Computed values

Q: What does rSCAN give for CsPbICl2 (P4/mmm) (remark: doubtful: it includes the strain energy of another functional's geometry)?
A: The alloy formation enthalpy from the Pm-3m parent compounds CsPbCl3 and CsPbI3 is 15.19 meV per atom.